PBE predicts that a neutral Zr monovacancy (V(Zr)) (site 1 of 2) in ordered Zr0.75Ti0.25N (space group P4/mmm) (32-atom supercell at +0.75% (001) epitaxial strain) has an average outward displacement of the defect's nearest neighbors of 0.088 Å and a maximum displacement of a host atom from its unrelaxed position of 0.113 Å.

rVV10 predicts that a neutral Te vacancy (site 3 of 5) in Mo4Se3Te5 (space group Cm) (24-atom cell) has an average outward displacement of the defect's nearest neighbors of -0.091 Å and a maximum displacement of a host atom from its unrelaxed position of 0.103 Å.

PBE gives a neutral Zr-on-Si antisite (site 1 of 3) in ZrSiC2 (space group P3m1) (36-atom cell) an average outward displacement of the defect's nearest neighbors of 0.230 Å and a maximum displacement of a host atom from its unrelaxed position of 0.304 Å.

PBE+D3(BJ) gives a neutral Te monovacancy (V(Te)) (site 3 of 3) in Bi2Sb2Se3Te3 (space group Cm) (supercell of 30 atoms) an average outward displacement of the defect's nearest neighbors of -0.166 Å and a maximum displacement of a host atom from its unrelaxed position of 0.262 Å.

PBE predicts that neutral antisite Al on the Ga sublattice (Al(Ga)) (site 6 of 6) in AlGa6InN8 (space group Cm) (supercell of 32 atoms) has an average outward displacement of the defect's nearest neighbors of -0.051 Å and a maximum displacement of a host atom from its unrelaxed position of 0.060 Å.

PBEsol gives neutral antisite Ti on the Si sublattice (Ti(Si)) (site 3 of 4) in TaTiSi4 (space group Amm2) (supercell of 30 atoms) an average outward displacement of the defect's nearest neighbors of 0.053 Å and a maximum displacement of a host atom from its unrelaxed position of 0.147 Å.

PBEsol predicts that a neutral W vacancy in WO3 (space group P4/mmm) (under +2% of biaxial strain in the (001) plane, 32-atom cell) has an average outward displacement of the defect's nearest neighbors of 0.065 Å and a maximum displacement of a host atom from its unrelaxed position of 0.145 Å.

r2SCAN predicts that a neutral Hf vacancy (next to 6 N) in Hf4CN3 (space group R-3m) (32-atom cell) has an average outward displacement of the defect's nearest neighbors of 0.105 Å and a maximum displacement of a host atom from its unrelaxed position of 0.113 Å.